DFT results

ordered Hf0.5Zr0.5Cl4 [P2, No. 3]
functional: DFT-LDA
effective mass of electrons: 3.24 m₀

beta-GaSe [P63/mmc], sheet, 1 layer
functional: DFT-LDA
effective mass of electrons: 0.15 m₀

CsRbSnBrCl5 [Imm2, No. 44]
functional: DFT-LDA
effective mass of electrons: 0.36 m₀

Al6GaBAs8 [P3m1, No. 156]
functional: MS2
effective mass of electrons: 0.15 m₀

SrPbZr2O6 [P4mm, No. 99]
functional: GGA-PBE
effective mass of electrons: 0.66 m₀

HfSSe [P21/m, No. 11], two-dimensional (2D) nanosheet, 3 layers thick
functional: optB88-vdW
remark: doubtful: the result may have an error that comes from the set-up or the analysis
effective mass of electrons: 0.42 m₀

ordered In0.25Ga0.75Se [Cm, No. 8], two-dimensional (2D) nanosheet, 2 layers thick
functional: r2SCAN+D3(BJ)
effective mass of electrons: 0.16 m₀

PbMg5Te2Se4 [Cm, No. 8]
functional: GGA-PBEsol
effective mass of electrons: 0.55 m₀

Na2Ba6BiSbO12 [R-3, No. 148]
functional: DFT-LDA
effective mass of electrons: 0.65 m₀

ZnCd3Te2Se2 [Fmm2, No. 42]
functional: r²SCAN
effective mass of electrons: 0.09 m₀

MgCdZn2Se2S2 [Cm, No. 8]
functional: GGA-PBE
effective mass of electrons: 0.15 m₀

AlSe [C2/m, No. 12], two-dimensional (2D) nanosheet, 4 layers thick
functional: PBEsol+D3(BJ)
effective mass of electrons: 0.37 m₀

Mg4AsCl5 [P-62m, No. 189]
functional: DFT-LDA
effective mass of electrons: 0.29 m₀

BaNCSI [P21/m]
functional: GGA-PBEsol
effective mass of electrons: 1.12 m₀

AlInGa6P4As4 [P1, No. 1]
functional: GGA-PBEsol
effective mass of electrons: 0.07 m₀

ZnSiO3 [R3c, No. 161]
functional: r²SCAN
effective mass of electrons: 0.34 m₀

SiSSe [P3m1, No. 156], two-dimensional (2D) nanosheet, 3 layers thick
functional: PBEsol+D3(BJ)
effective mass of electrons: 0.26 m₀

rhombohedral WS2, two-dimensional (2D) nanosheet, 2 layers thick
functional: revTPSS
effective mass of electrons: 0.30 m₀

Cd4SSeTe2 [Pmm2, No. 25]
functional: GGA-PBE
effective mass of electrons: 0.05 m₀

YAlSc4In2N8 [C2/m, No. 12]
functional: r²SCAN
effective mass of electrons: 0.42 m₀

rhombohedral BN, two-dimensional (2D) nanosheet, 4 layers thick
functional: vdW-DF2
effective mass of electrons: 0.52 m₀

Mo2SeSTe2, two-dimensional (2D) nanosheet
functional: GGA-PBEsol
effective mass of electrons: 0.74 m₀

LiMnAsO4 [I-4, No. 82]
functional: GGA-PBE
effective mass of electrons: 0.45 m₀

Mg2HgZn2Te5 [R3m, No. 160]
functional: GGA-PBE
effective mass of electrons: 0.07 m₀